Computed values

Formula & System & Functional & Remark & Result \\
\hline
α-cristobalite SiO2(101) with a single-silanol density of 4.9 nm⁻² & band of the Hf-O stretch of O bonded to Ge and Hf (mixed with the Ge-O stretch of O bonded to Ge and Hf; one mode per cell) at the reacting site after the step Ge-O-H* + HfCl4 → Ge-O-HfCl3* + HCl (earlier: GeCl4 binds at O-H and loses Cl as HCl, then H2O replaces the grafted group's Cl with OH, releasing HCl (three times)), 1.6 nm² cell & GGA-PBEsol & not checked against measurements; the product may have lower forms & IR intensity per cell with the field normal to the surface 14 km/mol \\
Si(110) with adsorbed H covering the rest of the surface & band of the symmetric C-H stretch of CH3 bonded to Si (mixed with the symmetric C-H stretch of CH3 bonded to Ga; one mode per cell) at the reacting site after the step Ga(CH3)3(g) → Ga(CH3)2* + CH3* (at two bonded surface atoms (bare Si and bare Si)), 1.3 nm² cell & GGA-PBEsol & not checked against measurements; the product may have lower forms; rough, from few k-points & total in-plane IR intensity per cell (both components added) 4.7 km/mol \\
β-Si3N4(0001) with 6.0 NH2/nm² and 6.0 NH/nm² & band of the antisymmetric Si-Cl stretch of Cl bonded to Si (one mode per cell) at the reacting site after the step N-H* + SiHCl3 → N-SiHCl2* + HCl, 1.5 nm² cell & GGA-PBEsol & not checked against measurements; the product may have lower forms; less sure, as it couples to atoms that were held & IR intensity per cell with the field normal to the surface 20 km/mol \\
H/Si0.25Ge0.75(001)-(2×1) (covered except at the reacting site) & band of the rock of GeH3 bonded to Si (mixed with the motion of the slab's own bonds; 4 modes per cell) at the reacting site after the step Ge2H6(g) → GeH3* + GeH3* (at the two atoms of one dimer (bare Si and bare Si)), 2.5 nm² cell & r²SCAN+rVV10 & not checked against measurements; the product may have lower forms & IR intensity per cell with the field normal to the surface 0.6 km/mol \\